Simulation summary

Formula, Symmetry, Case, Functional, Remark, Result
amorphous ternary oxide containing gallium and zinc in a mole ratio of 1 to 2, -, "O atom (bonded to 2 Ga and 1 Zn; 3.90 Å from the defect) at an O vacancy holding one H (charge -1; as H on metal; the missing O was bonded to 1 Ga and 2 Zn; nearest metals Zn at 1.3 Å, Zn at 2.0 Å, Ga at 2.7 Å, Ga at 3.2 Å and Ga at 3.4 Å)", r²SCAN, "not checked against measurements; a learned potential made the glass; metals trap two of the electrons, and in HSE06 such forms are almost never as stable as charge +1; without the cell's charged background, about 0.2 eV higher per unit of positive charge; with the core hole its sign may differ", initial-state O 1s binding energy relative to the average for oxygen in the defect-free film -0.16 eV; defect-induced initial-state shift in the O 1s binding energy of the same atom -0.05 eV
Si2N2O-on-silicon system with (001) substrate orientation, -, "Si atom (bonded to 2 O at 1.62 to 1.66 Å, 1 N at 1.73 Å and 1 Si at 2.59 Å; 1.3 Å from the defect's centre; 3.3 Å into the amorphous Si2N2O from the interface) at an O vacancy (charge 0; 2.8 Å into the amorphous Si2N2O from the interface) in a stack", PBEsol ΔSCF on HSE06 geometries, atoms' shifts narrowly missed their lab check; one small model of the interface; the frozen core made Si's shifts 12% too large in test molecules; includes this model's interface dipole, ΔEB(Si 2p) referenced to the mean EB inside the Si without the defect 2.24 eV; Si 2p initial-state shift with respect to the average binding energy in the interior of the silicon without the defect 1.12 eV; final-state component of the Si 2p CLS (vs. defect-free Si interior average) 1.12 eV
diamond-cubic germanium, No. 227, "C substitutional adjacent to a S substitutional (C_Ge–S_Ge), at the measured lattice, charge +1, spin 1/2, about C3v symmetry, nucleus: Ge with 1 C at 2.00 Å and 3 Ge at 2.46 to 2.50 Å, 2.0 Å from the atom with the most spin, mean of 3 alike", PBEsol on HSE06 geometries, -, ∫(ρ↑ − ρ↓) dV over the atom's Voronoi cell 0.004 electrons
"hydroxylated α-Al2O3(0001), with 15.3 bridging OH per nm²", -, "reaction Co(CO)3(NO) → Co(CO)2(NO)* + CO (neutral ligand's displacement), 1.37 nm² cell", transition-state theory on rev-vdW-DF2//r2SCAN+rVV10, not checked against measurements, "log₁₀ of the rate of crossing the barrier from the gas, per free site, in s⁻¹, at p = 1 Torr and T = 100 °C -11.9; log₁₀ of the rate of crossing the barrier from the gas, per free site, in s⁻¹, at p = 1 Torr and T = 200 °C -9.0; log₁₀ of the rate of crossing the barrier from the gas, per free site, in s⁻¹, at p = 1 Torr and T = 300 °C -7.1; log₁₀ of the rate of crossing the barrier from the gas, per free site, in s⁻¹, at p = 1 Torr and T = 400 °C -5.7; log10(k/s⁻¹) from the adsorbed state at 100 °C -4.2; log10(k/s⁻¹) from the adsorbed state at 200 °C -0.5"
4H-SiC, P63mc, "Mg on Si's site next to interstitial C, on the quasi-cubic site of Si, net spin 0 μB at charge +2 and 1 μB at charge +1, in a metastable form at charge +2", HSE06, it has rearranged away from the named sites; the same atoms are lower as another defect; such values missed their lab check, emission linewidth at 0 K for electron capture by the +2 charge state 0.44 eV
the reaction RhCp(CO)2* → Rh(CO)2* + (Cp)* on Rh(211) precovered with 11.2 H per nm², -, 1.78 nm² cell, harmonic transition-state theory on optB88-vdW//rev-vdW-DF2, "the same calculation in rev-vdW-DF2 missed its lab check on clean surfaces' barriers; only an estimate, as no saddle converged; may be too fast, as any rise to the separated fragments isn't counted", "log10 of the reactive sticking coefficient at 300 °C, neglecting site blocking by the layer 0.0"
reaction Mo(CO)2* → Mo(CO)* + CO* on Mo/Si-terminated tetragonal MoSi2(110), -, -, optB88-vdW//rev-vdW-DF2, this method puts whole depositions too far uphill, "energy change of the surface reaction, each species adsorbed on its own 0.37 eV"
"Ba-substituted Pbca Hf0.75Zr0.25O2 (antipolar orthorhombic), Ba/(all cations) = 3.12%, compensating O vacancy site fraction = 1.56%", -, "zero stress, one Hf23Zr8BaO63 special quasirandom structure (SQS)", r2SCAN+rVV10, not checked against measurements, shortest edge length of the pseudo-cubic unit cell 5.004 angstrom; intermediate pseudocubic lattice parameter 5.089 angstrom; longest cell edge in the pseudocubic setting 5.255 angstrom
substitutional H on an O site in amorphous indium tungsten oxide (In/W = 5/1), -, "Fermi level at the CB minimum, reservoirs ½O2 and ½H2", r²SCAN, "a learned potential made the glass; not checked against measurements; single trapped electrons weren't searched, and may be lower in hybrids; some of its traps are shallow in r2SCAN, and may ionise in a larger cell", "formation energy standard deviation among defect sites, charge -1 0.50 eV"
amorphous phase of In-Ga-Zn-O with 1:3:6 cation stoichiometry, -, "O atom (neighbours Ga at 1.84 Å (which has 4 O), Zn at 1.84 Å (3 O), Ga at 1.87 Å (4 O); 3.2 Å from the defect) at an O vacancy (charge +2; the missing O was bonded to 2 Ga and 1 Zn; nearest metals Ga at 1.8 Å, Zn at 1.9 Å, Ga at 2.7 Å, In at 3.1 Å and Zn at 3.1 Å), broadening of 1 eV, energy axis shifted so the ZnO peak matches experiment", LAK with a full core hole on r2SCAN geometries, such values missed their lab check; a learned potential made the glass, rising-edge energy at 0.25 Mb in the O K-edge absorption spectrum 532.51 eV; centroid energy of the O K-edge absorption spectrum between 528 and 548 eV 539.01 eV; O K-edge XAS peak position (1st of 3 peaks) 534.9 eV; energy of the 2nd of 3 maxima in the oxygen K-edge X-ray absorption spectrum 537.5 eV; O K-edge absorption peak energy (3rd of 3 peaks) 545.3 eV
bare RuO2(110), -, "ordered monolayer of the phosphonic acid C18H39O3P (R-PO(OH)2 → RPO3H* + H*, R = octadecyl, H* on a surface anion), 5.1 molecules per nm², 2 per cell", optB88-vdW on rev-vdW-DF2 geometries, not checked against measurements; r2SCAN+rVV10's magnetism here may be an artefact; noisy by about 0.05 eV, surface work function prior to functionalisation 5.75 eV
"bare, unpassivated (001) surface of the monoclinic polymorph of ZrO2", -, "C atom (in C2H5O; bonded to 2 H, O and C) of reacted EtOH (split into C2H5O (on Zr) and H (on O)), surface coverage 0.93 nm⁻²", HSE06 ΔSCF on r2SCAN+rVV10 geometries, "not checked against measurements; the surface is metastable, as it has a lower form; other products may be lower", "C 1s CLS relative to the free EtOH molecule, C bound to 2 H, O and C -0.70 eV"
parallel bilayer of MgBr2 on GaSe midway between AbbA BcA and AbbA CaB stacking, -, "site order bottom to top, uppercase = anion, coherently strained layers", LDA, not checked against measurements, interlayer sliding energy relative to the AbbA BcA registry 11.86 meV per unit cell; vdW gap d_vdW (atomic plane to atomic plane) 3.285 angstrom; electrostatic potential offset between vacuum plateaus (top minus bottom) 112.1 mV
the transition state of the gas-phase ligand exchange Ir(acac)(cod) + Al(CH3)2Cl → Ir(cod)Cl + Al(acac)(CH3)2, -, "singlet path, step 2 of 2; acac: acetylacetonate, cod: 1,5-cyclooctadiene", ωB97X-D3(BJ), -, r_Ir–O (bond cleaved in the reaction) 2.11 angstrom; Mayer bond order of the Ir–O bond broken in the reaction 0.28; r_Al–Cl (bond cleaved in the reaction) 2.42 angstrom; Mayer bond order of the Al–Cl bond broken in the reaction 0.54; d(Ir–Cl) for the bond formed by the reaction 2.37 angstrom; Mayer bond order for the iridium–chlorine bond established in the course of the reaction 0.53
gas-phase abstraction Mo((CH3)3CN)2Cl2 + H → Mo(CH3C(CH2)(CH3)N)((CH3)3CN)Cl2 + H2, -, -, PW6B95-D3(BJ)//ωB97X-D3(BJ), "the same calculation in ωB97M-V missed its lab check on transition metals' reaction enthalpies; a species has a lower, rearranged form", ΔrH(298 K) -5.7 kJ mol⁻¹
Ruddlesden-Popper Sr5Ti4O13 with Sr-site Pb substitution (x = 1/2 per formula unit), -, "stress-free, space group P1, the ideal Ruddlesden-Popper cell's axes a ≤ b", PBEsol, not checked against measurements, a 3.884 angstrom; unit-cell edge length b 3.896 angstrom; unit-cell edge length c 35.896 angstrom; V/Z 271.65 Å^3; average bond angle at anions shared by neighboring octahedra 173.3 °; maximum deviation of the cell angles from 90° 0.4 °